Computed values

r²SCAN run on PbYbF5 (C2/c) finished: n-type DOS effective mass = 32 m0, N_C (300 K) = 4.6e+21 cm^-3, energy separation to the next conduction band of the same spin = 0.00 eV, separation between E_c↑ and E_c↓ = 3.88 eV, hole DOS effective mass = 23 m0, hole effective density of states (Nv) at 300 K = 2.8e+21 cm^-3
r²SCAN run on cubic MoSCl (#216) finished: modulus of rigidity = 39.9 GPa, Young's modulus of elasticity = 99.4 GPa, transverse contraction ratio = 0.24, mass per unit volume = 4.67 g/cc, bulk modulus of elasticity = 64.9 GPa, universal anisotropy index A^U = 0.25
r²SCAN run on orthorhombic Zr-Ir-Zn compound Zr₅Ir₆Zn (#71) finished: real relative permittivity (n² − k²) at 633 nm = 1.8, optical dielectric constant (imaginary part, 633 nm) = 25
r²SCAN+rVV10 run on monoclinic GeO₂N (#6) finished: formation enthalpy = -1.29 eV atom⁻¹
r²SCAN run on monoclinic Ti-Nb-Mo compound Ti₅Nb₅Mo₂ (#12) finished: D(E_F) = 1.27 per eV per atom
r²SCAN run on cubic Tb-Pd-Ga compound Tb₄PdGa₁₂ (#229) finished: intensity reflection coefficient at 450 nm = 65 %, intensity reflection coefficient at 550 nm = 61 %, intensity reflection coefficient at 633 nm = 61 %, intensity reflection coefficient at 650 nm = 62 %
r²SCAN run on rhombohedral CaBiTi(PO₄)₃ (#161) finished: Bader partial charge averaged over Ca sites = 1.69 e, Bader partial charge averaged over Bi sites = 2.14 e, Bader partial charge averaged over Ti sites = 2.44 e, Bader partial charge averaged over P sites = 3.88 e, Bader partial charge averaged over O sites = -1.49 e
r²SCAN+rVV10 run on RbK2Bi (P-6m2) finished: energy separation between the two highest valence bands = 0.00 eV
r²SCAN+rVV10 shifted to the HSE06 gap run on monoclinic GaCl₃ (gallium trichloride) (#12) finished: threshold energy for direct absorption of 1 per micrometer = 5.67 eV, computed onset–gap separation (E_onset − E_gap) = 0.05 eV, threshold energy for direct absorption of 10 per micrometer = 6.17 eV, direct absorption coefficient at 589 nm = 0.00 per μm, limiting efficiency of a 0.5-micrometre-thick solar cell based on the direct absorption spectrum = 0.0 %
r²SCAN run on cubic Sc-Cu-Bi compound Sc₃Cu₃Bi₄ (#220) finished: modulus of rigidity = 38.7 GPa, Young's modulus of elasticity = 99.4 GPa, transverse contraction ratio = 0.28, mass per unit volume = 8.93 g/cc, bulk modulus of elasticity = 76.8 GPa, universal anisotropy index A^U = 0.05
r²SCAN run on tetragonal Hf-Pd-Ag compound HfPdAg (#129) finished: CIELAB lightness L* = 72, CIE a* = -2, b* value = -1, CIE 1976 a,b chroma = 2
r²SCAN run on cubic Ti-Nb-Mo-Co compound TiNbMoCo (#216) finished: PDOS(E_F) of titanium 3d orbitals per eV per atom of Ti = 0.37, PDOS(E_F) of niobium 4d orbitals per eV per atom of Nb = 0.41, PDOS(E_F) of molybdenum 4d orbitals per eV per atom of Mo = 0.32, PDOS(E_F) of cobalt 3d orbitals per eV per atom of Co = 0.23
r²SCAN+U run on monoclinic manganese tungsten oxide Mn₂WO₅ (#15) finished: n-type DOS effective mass = 1.8 m0, N_C (300 K) = 6.1e+19 cm^-3, energy separation to the next conduction band of the same spin = 0.13 eV, valence-band hole effective mass = 2.8 m0, hole DOS effective mass = 2.5 m0, hole effective density of states (Nv) at 300 K = 1e+20 cm^-3
r²SCAN+rVV10 run on monoclinic calcium palladium antimonide Ca₂PdSb₂ (#12) finished: CIELAB lightness L* = 69, CIE a* = 2, b* value = -4, CIE 1976 a,b chroma = 4
r²SCAN+rVV10 run on MnInAlTe4 (I-4) finished: bulk modulus K = 30 GPa
r²SCAN+U run on triclinic cesium cerium bromide Cs₂Ce₃Br₈ (#2) finished: width of the fully spin-polarized energy window below the VBM = 3.83 eV, opposite-spin CBM relative to the overall CBM = 0.32 eV